Simulation summary

Calculations on Cd on the In site in Mg2RuIn [P63/mmc] (substitution level 1/8) with r²SCAN yield a lattice parameter a of 4.621 angstrom, a unit-cell parameter c of 8.335 angstrom, a mean dopant-site bond length (CN = 3) of 2.695 angstrom and a lattice volume change on a per-atom basis of -0.163 %.